Simulation summary

compound & space group & system & theory & remark & ΔE^f (q = -1, E$_{F}$ = E$_{v}$, hydrostatic, ΔV/V$_{0}$ = -1.5%) [meV] & ΔE^f (q = -1, E$_{F}$ = E$_{v}$, hydrostatic, ΔV/V$_{0}$ = +1.5%) [meV] & change in defect formation energy at -2% biaxial strain in the (001) plane for charge state -1, with the Fermi level at the VBM [meV] & change in defect formation energy at +2% biaxial strain in the (001) plane for charge state -1, with the Fermi level at the VBM [meV] & formation energy change ΔE$_{form}$ at the VBM for defect charge -1 (uniaxial stress ∥ [100], -1% strain) [meV] & formation energy change ΔE$_{form}$ at the VBM for defect charge -1 (uniaxial stress ∥ [100], +1% strain) [meV] \\
\hline
theta-aluminum oxide & #12 & Hf-vacancy pair (Hf$_{Al}$–V$_{O}$), most stable geometry for each charge state & HSE06 & not checked against measurements & 157 & -160 & 478 & -529 & -1 & 1 \\